Task: estimate the r2SCAN result for Y2Ti3O9 (Pmc21).
Answer: crystal density 4.72 g/cm^3, decomposition energy ΔEd (compound minus competing phases) 36 meV per atom and cohesive energy 6.97 eV atom⁻¹

Task: estimate the r2SCAN+rVV10 result for rhombohedral Rh₃InSnSe₂ (R3̄m).
Answer: crystal density 8.96 g/cm^3, decomposition energy ΔEd (compound minus competing phases) 31 meV per atom, cohesive energy 4.61 eV atom⁻¹ and DOS at the Fermi level 0.20 per eV per atom

Task: estimate the r2SCAN result for tetragonal Ru₃Ge (P4/mmm).
Answer: crystal density 11.43 g/cm^3, decomposition energy ΔEd (compound minus competing phases) 165 meV per atom, cohesive energy 5.65 eV atom⁻¹ and DOS at the Fermi level 0.62 per eV per atom

Q: What does r2SCAN give for NbW4 (R-3m)?
A: The crystal density is 16.93 g/cm^3, the decomposition energy ΔEd (compound minus competing phases) is 2 meV per atom, the cohesive energy is 7.71 eV atom⁻¹ and the DOS at the Fermi level is 0.37 per eV per atom.

Task: estimate the r2SCAN result for Sc4SbTe3 (P63/mmc).
Answer: crystal density 5.53 g/cm^3, decomposition energy ΔEd (compound minus competing phases) -4 meV per atom, cohesive energy 4.48 eV atom⁻¹ and DOS at the Fermi level 0.50 per eV per atom

Q: What does rev-vdW-DF2 give for LaSnO (P4/nmm)?
A: The crystal density is 6.54 g/cm^3, the decomposition energy ΔEd (compound minus competing phases) is -32 meV per atom and the DOS at the Fermi level is 0.23 per eV per atom.

Q: What does r2SCAN+U give for orthorhombic BaV₂O₆ (barium metavanadate) (C222)?
A: The crystal density is 3.92 g/cm^3 and the decomposition energy ΔEd (compound minus competing phases) is -11 meV per atom.

Task: estimate the r2SCAN result for tetragonal Tl₂HgSnSe₄ (I4̄2m).
Answer: crystal density 7.47 g/cm^3, decomposition energy ΔEd (compound minus competing phases) -9 meV per atom and cohesive energy 2.69 eV atom⁻¹
When Tl2HgSnSe4 (I-42m) is measured, the density is 7.7871 g/cm³ (tetragonal, X-ray density).